First-principles data

crystal; symmetry; case; theory; remark; result
monoclinic Tl3Rb6AsP2; No. 5; -; MACE-MPA-0+D3(BJ) (machine-learned potential); -; "Hill shear modulus 6.18 GPa; VRH Young's modulus 16.72 GPa; highest Γ-point phonon frequency of the simulation cell 218.3 cm^-1; energy of mixing ΔE_mix (reference states: Rb2TlAs and Rb2TlP, both in space group Amm2) 1.349 meV atom⁻¹; Poisson's ratio (Hill) 0.353; polycrystalline longitudinal sound velocity 2.392 km s⁻¹"
trigonal Nb4Ta3C3N4; No. 156; O substitutional on N (O(N)) (site 2 of 4), x_O = 25%; PBEsol+DMFT; -; "maximum long-time d-shell magnetic moment in the paramagnetic phase 0.123 μB; maximum equal-time d-shell moment 1.626 μB"
tetragonal CuZrGe; No. 129; (0 0 1) facet, film thickness 13.3 Å; PET-OMat-S (machine-learned potential); -; surface energy γ 1.53 J m-2
monoclinic AgCo4Nb2Ti; No. 12; -; WC; -; magnetization M 0.26 μB/atom
rhombohedral Bi2InTe4; No. 166; two-dimensional structure, 1 monolayer; HISS; -; density of states N(E) averaged over approximately EF ± 0.2 eV 0.410 states/eV per atom
monoclinic Sr4SeSI4; No. 12; -; HSE06+D3(BJ); doubtful: it includes the strain energy of another functional's geometry; energy of mixing ΔE_mix (reference states: Sr2SI2 and Sr2SeI2, both in space group P-3m1) 2.148 meV atom⁻¹
orthorhombic PdRh4; No. 71; -; r2SCAN meta-GGA; -; "unit-cell parameter a 2.704 Å; cell parameter along the b axis 3.812 Å; cell parameter along the c axis 13.53 Å; ρ 12.34 g/cm³; mean NN distance 2.668 Å; average bond length from Rh to its 12 closest atoms 2.698 Å"
orthorhombic BiVO3; No. 62; (1 0 0) facet, film thickness 8.4 Å; GGA-PBEsol; -; calculated Eg 0.00 eV
Cu2CdSiS4; I-42m; (100) surface, 10.8 Å film; HISS; doubtful: it includes the strain energy of another functional's geometry; surface energy γ 0.90 J m-2
tetragonal Ga3Ni; No. 136; -; GGA-PBEsol; -; density of states N(E) averaged over approximately EF ± 0.4 eV 0.425 states/eV per atom
monoclinic Zn2Cs2STe2; No. 12; (0 1 0) facet, film thickness 11.0 Å; PET-OMat-S (machine-learned potential); -; surface energy γ 0.17 J m-2
monoclinic V2OH2F2; No. 15; -; PET-OMat-S (machine-learned potential); -; incompressibility 58 GPa
tetragonal Ga2Co2Y; No. 139; Ta substitutional on Y (Ta(Y)), substituted fraction x = 1/5; r2SCAN+rVV10; -; substitution energy 2.81 eV
tetragonal Mn2GeSe4; No. 121; (1 0 1) facet, film thickness 10.1 Å; GGA-PBEsol; not the ground state; electron affinity 5.14 eV
Sc4PdGa3; Pmm2; neutral Sc vacancy (next to 3 Ga and 4 Pd), 32-atom cell; r2SCAN meta-GGA; -; density of states N(E) averaged over approximately EF ± 0.4 eV 0.706 states/eV per atom
KNa2BiBr6; R3; neutral K interstitial, 30-atom cell; r2SCAN+D3(BJ)-ATM; -; "total magnetic moment per cell 1 μB; largest on-site spin moment 0.432 μB"
monoclinic SnTiS2Se2; No. 8; -; r2SCAN+SOC; doubtful: the average over energy may be far from the value at the Fermi level itself, and can even change the other way; density of states N(E) averaged over approximately EF ± 0.4 eV 0.180 states/eV per atom
trigonal plutonium(III) oxysulfide; No. 164; neutral H in an interstitial position (H(i)), 30-atom cell, chemical potentials of the pure elements; GGA-PBEsol; -; E_f 0.05 eV
Cu2HfSSe2; P-1; neutral Cu-on-Hf antisite, 24-atom cell, from the pure elements; GGA-PBEsol; -; E_f 4.49 eV
tetragonal Al3Ni2Co4Ti3; No. 99; neutral Ti-on-Ni antisite (Ti(Ni)) (13-fold site), simulation box of 48 atoms; GGA-PBEsol; -; "density of states N(E) averaged over approximately EF ± 0.4 eV 0.855 states/eV per atom; spin polarization near EF 0.63 %"
KAgOsCl6; P312; Se substituting for Cl, 1 in 18; GGA-PBEsol; -; "total magnetic moment per cell 5 μB; largest on-site spin moment 1.075 μB"
rhombohedral HgMnTe2; No. 166; (11-20) facet, film thickness 3.8 Å; r2SCAN meta-GGA; -; largest on-site spin moment 4.370 μB
monoclinic V2Ti6CN3; No. 8; Pb substitutional on Ti (Pb(Ti)) (site 1 of 6), substituted fraction x = 1/18; DFT-LDA; -; density of states N(E) averaged over approximately EF ± 0.4 eV 0.667 states/eV per atom
tetragonal Ir5Ge7; No. 107; neutral Ge vacancy (V(Ge)) (site 1 of 3), 36-atom supercell, Ge-rich conditions; PET-MAD-S 1.6 (machine-learned potential); -; E_f 2.35 eV
monoclinic Al2ScYN4; No. 12; -; HSE06 hybrid DFT; -; "calculated largest energy gap near the Fermi level 1.907 eV; calculated E_gap (HOMO-LUMO) 1.907 eV"
orthorhombic Al2Ca3Si2; No. 71; (0 1 0) facet, film thickness 11.1 Å; v2-sregTM; -; density of states N(E) averaged over approximately EF ± 0.2 eV 0.412 states/eV per atom
hexagonal InCu3; No. 194; (0001) facet, film thickness 6.4 Å; HSE06 hybrid DFT; -; WF 4.56 eV
orthorhombic AgSrBa2; No. 62; (0 1 0) facet, film thickness 11.1 Å; HSEsol; -; calculated Eg 0.00 eV
tetragonal LaCaSe2; No. 141; neutral Se vacancy (V(Se)), 32-atom cell, chemical potentials of the pure elements; r2SCAN meta-GGA; -; E_f 5.11 eV
AsP3; -; Te substitutional on As (Te(As)) in a sheet, substituted fraction x = 1/12; HSE06 hybrid DFT; doubtful; ionisation energy 5.49 eV
Sc3Ru2Ni; P4/mmm; -; vdW-DF2; -; average volume per atom 17.3 A^3/atom
tetragonal Sn3AgAu4Sr2; No. 115; neutral Au vacancy (V(Au)) (site 1 of 3), simulation box of 30 atoms; r2SCAN meta-GGA; -; density of states N(E) averaged over approximately EF ± 0.4 eV 0.385 states/eV per atom